DFT-r2SCAN run on BaNiCuGe2 in I-4m2, No. 119 finished: permittivity at 633 nm (ε1) = -3.6, permittivity at 633 nm (ε2) = 11
DFT-r2SCAN run on LaPdPt3B in P6/mmm, No. 191 finished: permittivity at 633 nm (ε1) = 0.00, permittivity at 633 nm (ε2) = 24
DFT-r2SCAN run on ZrTaSn in P4/nmm, No. 129 finished: permittivity at 633 nm (ε1) = 4.5, permittivity at 633 nm (ε2) = 18
DFT-r2SCAN run on VGe2 in I4/mmm, No. 139 finished: permittivity at 633 nm (ε1) = 14, permittivity at 633 nm (ε2) = 21
DFT-r2SCAN run on CaMg2Au6 in Immm, No. 71 finished: permittivity at 633 nm (ε1) = -11, permittivity at 633 nm (ε2) = 14
DFT-r2SCAN run on La3Pt7Si4 in C2/m, No. 12 finished: permittivity at 633 nm (ε1) = 7.5, permittivity at 633 nm (ε2) = 17
DFT-r2SCAN run on Hf4NbRh3 in Pmmm, No. 47 finished: permittivity at 633 nm (ε1) = -5.0, permittivity at 633 nm (ε2) = 20
DFT-r2SCAN run on NbFe4P2 in P42/mnm finished: permittivity at 633 nm (ε1) = 3.1, permittivity at 633 nm (ε2) = 23
DFT-r2SCAN run on CaMgIn4 in Immm, No. 71 finished: permittivity at 633 nm (ε1) = -13, permittivity at 633 nm (ε2) = 35
DFT-r2SCAN run on MgTa5Ir6 in Immm, No. 71 finished: permittivity at 633 nm (ε1) = 12, permittivity at 633 nm (ε2) = 32
DFT-r2SCAN run on Nb3CrRu2 in Cmmm, No. 65 finished: permittivity at 633 nm (ε1) = 6.3, permittivity at 633 nm (ε2) = 43
DFT-r2SCAN run on Ag4Al3 in C2/m, No. 12 finished: permittivity at 633 nm (ε1) = -19, permittivity at 633 nm (ε2) = 20
DFT-r2SCAN run on YIr2Si2 in I4/mmm, No. 139 finished: permittivity at 633 nm (ε1) = 3.4, permittivity at 633 nm (ε2) = 15
DFT-r2SCAN run on DyRu2Ge2 in I4/mmm finished: permittivity at 633 nm (ε1) = 5.2, permittivity at 633 nm (ε2) = 16
DFT-r2SCAN run on ScMnRu2C in P4/mmm, No. 123 finished: permittivity at 633 nm (ε1) = 13, permittivity at 633 nm (ε2) = 21
DFT-r2SCAN run on CaPt3P in P4mm, No. 99 finished: permittivity at 633 nm (ε1) = -8.8, permittivity at 633 nm (ε2) = 21
DFT-r2SCAN run on Zr3Rh4P4 in Immm finished: permittivity at 633 nm (ε1) = 11, permittivity at 633 nm (ε2) = 22
DFT-r2SCAN run on Ti4RuS8 in C2/m, No. 12 finished: permittivity at 633 nm (ε1) = 7.3, permittivity at 633 nm (ε2) = 8.7
DFT-r2SCAN run on TiCo4Al in F-43m finished: permittivity at 633 nm (ε1) = -6.4, permittivity at 633 nm (ε2) = 25
DFT-r2SCAN run on TiTaNb2C4 in P2/m, No. 10 finished: permittivity at 633 nm (ε1) = -0.24, permittivity at 633 nm (ε2) = 9.8
DFT-r2SCAN run on AuSb2P in Pmm2 finished: permittivity at 633 nm (ε1) = -14, permittivity at 633 nm (ε2) = 26
DFT-r2SCAN run on Ca2NiRhGe4 in Amm2, No. 38 finished: permittivity at 633 nm (ε1) = 0.32, permittivity at 633 nm (ε2) = 11
DFT-r2SCAN run on Y2Ni2Pd in Immm, No. 71 finished: permittivity at 633 nm (ε1) = 0.28, permittivity at 633 nm (ε2) = 21
DFT-r2SCAN run on Mn2GaS4 in Fd-3m, No. 227 finished: permittivity at 633 nm (ε1) = 2.0, permittivity at 633 nm (ε2) = 1.5
DFT-r2SCAN run on LaMgPdCu in R3m, No. 160 finished: permittivity at 633 nm (ε1) = -6.1, permittivity at 633 nm (ε2) = 12
DFT-r2SCAN run on Nb2PtAu in I4/mmm, No. 139 finished: permittivity at 633 nm (ε1) = -11, permittivity at 633 nm (ε2) = 22
DFT-r2SCAN run on PdAu5In2 in Pbam, No. 55 finished: permittivity at 633 nm (ε1) = -7.2, permittivity at 633 nm (ε2) = 12
DFT-r2SCAN run on La2IrPd3Al4 in P-4m2 finished: permittivity at 633 nm (ε1) = -5.0, permittivity at 633 nm (ε2) = 16
DFT-r2SCAN run on BaAuSn2Ge in I4mm finished: permittivity at 633 nm (ε1) = 2.0, permittivity at 633 nm (ε2) = 25
r2SCAN+rVV10 run on Bi2Cu2ScO4Te2 in I4/mmm, No. 139 finished: permittivity at 633 nm (ε1) = 8.3, permittivity at 633 nm (ε2) = 1.7
DFT-r2SCAN run on Zr3Pt2Ga4 in C2/m, No. 12 finished: permittivity at 633 nm (ε1) = 2.7, permittivity at 633 nm (ε2) = 20
r2SCAN+U run on Ba4Nb3VO12 in Im-3m, No. 229 finished: permittivity at 633 nm (ε1) = 0.92, permittivity at 633 nm (ε2) = 2.1